Calculated properties

Tetrakis(ethylmethylamido)hafnium adsorbed on a full inhibitor layer of aniline (bound by aniline → C6H6N* + ½ H2; 2.0 per nm²), less one molecule per cell, on bare W(110) (1.48 nm² cell) was studied in transition-state theory on optB88-vdW//r2SCAN+rVV10 (remark: not checked against measurements; with estimated vibrations), where its Ea(molecular desorption, 250 °C) in the Arrhenius rate law equals 1.71 eV, its log10 k_des (k_des in s⁻¹) for desorption of the intact molecule at 150 °C equals 3.7, its log10 k_des (k_des in s⁻¹) for desorption of the intact molecule at 250 °C equals 7.7 and its log10 k_des (k_des in s⁻¹) for desorption of the intact molecule at 350 °C equals 10.3. the fragmentation pathway [GeHFCl2]⁺ → GeFCl2 + [H]⁺ (gas phase) was studied in ωB97M-V//ωB97X-D3(BJ) (remark: not checked against measurements), where its dissociation energy at 0 K equals 5.41 eV. Within HSE06//r2SCAN+rVV10, the reaction HCl(g) → HCl(surface, split or whole) on initially bare C-type (bixbyite) In2O3(111) after HCl adsorption to a surface coverage of 3.4 per square nanometer (1.78 nm² slab cell) (remark: not checked against measurements) is found to have a mean energy of reaction for building up this coverage from zero of -1.77 eV and an average reaction energy from 1.7 per nm² to this coverage of -1.22 eV. Within r2SCAN+rVV10, the reaction Ge2H6(g) + H* → GeH3* + GeH4(g) (exchange with a surface group; the molecule's Ge atom gives one of its own H atoms to the leaving group, and takes the surface's) at a surface Ge atom on H-covered Ge(111) (1.25 nm² cell) (remark: the saddle covers only part of the step) is found to have a νi(TS), lower bound of 278 cm-1. A Ga atom (bonded to 5 O; to 6 O without the defect; 3.65 Å from the defect) at an O vacancy holding two H (charge 0; as two H on metals; the missing O was bonded to 1 Ga and 3 Zn; nearest metals Zn at 1.7 Å, Zn at 1.9 Å, Zn at 2.5 Å, Ga at 3.1 Å and In at 3.4 Å) in amorphous InGaZnO4 was studied in r2SCAN (remark: not checked against measurements; a learned potential made the glass; with the core hole its sign may differ), where its Ga 1s XPS binding energy shift (initial-state approximation) referenced to the mean of all Ga sites in the defect-free film equals 0.01 eV and its initial-state ΔBE(Ga 1s) vs. the same atom without the defect equals -0.01 eV. Sn at the Y position (Sn_Y) in cubic Y2O3 (most stable geometry for each charge state) was studied in DD-r2SCAN (remark: not checked against measurements), where its (+1/-1) level relative to the valence band maximum equals 4.95 eV, its pressure coefficient of the (+1/-1) charge transition level with respect to the valence band edge equals 48 meV/GPa and its d[EC − ε(+1/-1)]/dP equals -19 meV/GPa. Within PBE0-D3(BJ)//ωB97X-D3(BJ), gaseous CoI2⁺ (quintet, cation of: cobalt diiodide) (remark: the triplet is spin-contaminated, so the true gap may differ much; a ground state's spin is unsure) is found to have a quintet-to-triplet electronic energy change of 0.12 eV. The reaction Ga(CH3)3(g) → Ga(CH3)2* + CH3* (dissociative adsorption; Ga(CH3)2 goes to the N rest atom and CH3 to the Ga adatom) at an adatom and the nearest rest atom (bare Ga and bare N) on clean GaN(000-1)-2×2 with Ga adatoms (1.05 nm² cell) was studied in r2SCAN+rVV10, where its Ga-N bond length of the newly formed bond in the product equals 1.89 angstrom and its C-Ga bond length of the newly formed bond in the product equals 1.95 angstrom. Within one-shot HSE06 on r2SCAN+rVV10 orbitals and geometries, a freestanding ZrO2 membrane with (111) faces and 5 cation layers, derived from the centrosymmetric Pbcn polymorph (4 adsorbed H2O per face per 48 Å² surface unit cell, indices based on a 5.0 × 5.6 × 5.2 Å unit cell) (remark: not checked against measurements; the Pbcn crystal isn't quite a minimum; some molecules are loosely bound and turn easily; sensitive to the arrangement of H; the k-mesh can miss a band edge) is found to have an average bulk-based EA of the two surfaces of 1.60 eV. the reaction SiCl3N(CH3)2* → N(CH3)2* + SiCl3* on Si-terminated Mo5Si3(110) was studied in harmonic transition-state theory on RPBE//rev-vdW-DF2 (remark: only an estimate, as no saddle converged; further bonds break past the saddle; the reactant is unbound in this method, so this means little), where its log10 of the rate constant of the forward reaction in s⁻¹ at 200 °C equals 0.1, its log10 of the rate constant of the forward reaction in s⁻¹ at 300 °C equals 2.1 and its log10 of the rate constant of the forward reaction in s⁻¹ at 400 °C equals 3.4. the reaction NbI2* → NbI* + I* on Si-terminated NbSi2(10-12) was studied in r2SCAN+rVV10//rev-vdW-DF2 (remark: the same calculation in rev-vdW-DF2 missed its lab check; the surface itself rearranges), where its activation energy (Ea) relative to the adsorbed reactant state equals 0.34 eV. A random atom in amorphous indium gallium zinc oxide with an atomic ratio of In:Ga:Zn = 1:1:2 (undefected) was studied in HSE06 ΔSCF on r2SCAN geometries (remark: not checked against measurements; a learned potential made the glass), where its mean O 1s binding energy of 48 sites minus that of all O atoms in the defect-free film equals -0.04 eV, its XPS binding-energy shift of O 1s from the oxygen average in the defect-free film (lowest value among 48 sites) equals -1.00 eV, its O 1s BE shift vs. the defect-free film's O mean (highest of 48 sites) equals 1.54 eV, its 1σ of the O 1s CLS (N = 48 sites) equals 0.45 eV, its relative O 1s binding energy (O mean in the defect-free film set to zero), mean across the 4 sites with 2 Ga + 1 Zn coordination equals 0.32 eV and its relative O 1s binding energy (O mean in the defect-free film set to zero), mean across the 4 sites with 1 Ga + 2 Zn coordination equals -0.19 eV.